Simulation summary

According to BLYP, MgYIr₂Ga₂ [No. 164] has a density of states N(E) averaged over approximately EF ± 0.2 eV of 0.380 states/eV per atom. At the rVV10 level, N4S5 [P21] shows a G_VRH of 6.20 GPa, a Hill Young's modulus EH of 16.13 GPa and a Poisson's ratio (Voigt–Reuss–Hill average) of 0.300. According to DFT-PBEsol, Hf₂Ti₂O [No. 123] has a calculated electronic band gap of 0.00 eV. At the DFT (LDA) level, Tl2Pb2S3 [C2/m] (remark: doubtful: it includes the strain energy of another functional's geometry) shows an E_f of -0.46 eV/atom. At the DFT-PBEsol level, ZrPt₂Ag [No. 123] shows a density of states N(E) averaged over approximately EF ± 0.2 eV of 0.285 states/eV per atom, a mean magnitude of the group velocity on the Fermi surface of 6.678 10⁵ m/s, a G_VRH of 65.61 GPa, a Hill Young's modulus EH of 176.9 GPa, an elastic stiffness c11 of 242.4 GPa and an elastic stiffness c12 of 201.4 GPa. According to DFT-PBEsol, SrMgGe [No. 62] has a G_VRH of 33.86 GPa, a Hill Young's modulus EH of 80.93 GPa, a Poisson's ratio (Voigt–Reuss–Hill average) of 0.195, a longitudinal wave speed cL in a polycrystal of 4.691 km/s, a vt (polycrystal) of 2.886 km/s and an elastic-constant Debye temperature TD of 323.7 K. At the PET-OMat-S (machine-learned potential) level, PtAuZn [I4mm] shows a G_VRH of 36.60 GPa, a Hill Young's modulus EH of 101.5 GPa, an elastic stiffness c11 of 207.2 GPa, an elastic stiffness c12 of 112.2 GPa, an elastic stiffness c13 of 138.2 GPa and an elastic stiffness c33 of 162.3 GPa. According to MS2, ordered Ge₀.₂₅Si₀.₇₅ [No. 59] (under biaxial strain of -1.5% in the (001) plane) has a calculated lowest direct bandgap of 1.162 eV. According to DFT-PBEsol, LuScV₂O₈ [No. 82] has an E_f of -2.97 eV/atom. According to DFT-PBEsol, Mg₂InBi [No. 123] has a volume of 24.5 Å³ per atom. At the DFT-PBEsol level, ScZrRuCo [No. 99] (under biaxial strain of +1.2% in the (100) plane) shows a volume of 16.1 Å³ per atom. According to MACE-MPA-0 (machine-learned potential), ordered In₀.₅Al₁.₅NAs [No. 8] (remark: doubtful: it relaxed to a cell whose proportions differ from the given one's by over 8%) has a volume of 16.8 Å³ per atom. At the DFT-PBEsol level, CsTaOBr₃Cl [No. 1] shows an average electronic part of the relative permittivity of 4.035 and an orientationally averaged refractive index in the long-wavelength limit of 2.009. According to BEEF-vdW, 1T-niobium ditelluride [No. 164] (under 0.5 GPa pressure) has a lowest optical phonon frequency at Γ (imaginary shown as negative) of 104.6 cm^-1. At the SevenNet-0 (machine-learned potential) level, Li3HF2 [Immm] (remark: without LO-TO splitting) shows a highest Γ-point phonon frequency of 1061 cm^-1. At the DFT-PBEsol level, SrAgZnSi₂ [No. 119] shows an ab-plane ρ × λ of 17.91 10⁻¹⁶ Ω m², a ρλ figure of merit for c-axis transport of 19.93 10⁻¹⁶ Ω m², a Poisson's ratio (Voigt–Reuss–Hill average) of 0.229, a longitudinal wave speed cL in a polycrystal of 5.191 km/s, a vt (polycrystal) of 3.078 km/s and an elastic-constant Debye temperature TD of 380.7 K. According to DFT (LDA), ordered Sn₀.₅Ge₀.₅ [No. 156] has a lowest optical phonon frequency at Γ (imaginary shown as negative) of 38.63 cm^-1. At the DFT-HSE06 level, TaAg₂Cu₃ [No. 99] shows a volume of 14.8 Å³ per atom. At the MEAM (force field) level, Pt₇Ni₂ [No. 162] shows a G_VRH of 68.89 GPa, a Hill Young's modulus EH of 190.2 GPa, an elastic stiffness c11 of 377.5 GPa, an elastic stiffness c12 of 223.8 GPa, an elastic stiffness c13 of 208.0 GPa and an elastic stiffness c33 of 358.1 GPa. According to WC, L12 TaRh₃ [No. 221] (strained +6.75% in shear between [110] and [001]) has a calculated electronic band gap of 0.00 eV. According to DFT-PBEsol, RbY2TlSe4 [P-6m2] has a calculated electronic band gap of 1.47 eV. At the MACE-MPA-0 (machine-learned potential) level, NaLiCdO₂ [No. 156] (under biaxial strain of -1.5% in the (11-20) plane) shows a volume of 12.7 Å³ per atom. At the DFT-HSE06 level, NiCu₃In₂ [No. 164] shows a density of states N(E) averaged over approximately EF ± 0.2 eV of 0.261 states/eV per atom. According to DFT-HSE06, TaNbAsN [Pc] has an E_f of -0.65 eV/atom. According to DFT-PBEsol, BeMg₃SeTe₃ [No. 156] has a lowest optical phonon frequency at Γ (imaginary shown as negative) of 29.67 cm^-1, an average electronic part of the relative permittivity of 5.924 and an orientationally averaged refractive index in the long-wavelength limit of 2.434. At the r2SCAN+D3(BJ) level, Ga2AlAs2P [Cm] shows a calculated electronic band gap of 1.55 eV. As measured, SnS2 (P-3m1) has a band gap of 2.1 eV (n-type). According to DD-RSH-CAM, 2H-tin disulfide (+1.6% strain applied along the [11-20] axis) has a calculated electronic band gap of 2.36 eV. At the GW (G0W0@r2SCAN) level, ordered In₀.₅Al₀.₂₅Ga₀.₂₅As₀.₅Sb₀.₅ [No. 6] (under biaxial strain of +1.5% in the (001) plane) shows a calculated electronic band gap of 0.48 eV. According to DD-RSH-CAM, CaAuF₅ [No. 2] (under biaxial strain of +1% in the (001) plane) has a calculated lowest direct bandgap of 8.912 eV. According to DFT-r2SCAN, Si3C2Ge [Imm2] (remark: without LO-TO splitting) has a highest Γ-point phonon frequency of 741 cm^-1. According to DFT-r2SCAN, TaV₃C₄ [No. 221] has a lowest optical phonon frequency at Γ (imaginary shown as negative) of 189.6 cm^-1. At the DFT-r2SCAN level, MnNi₅P [No. 123] shows a lowest optical phonon frequency at Γ (imaginary shown as negative) of 150.8 cm^-1.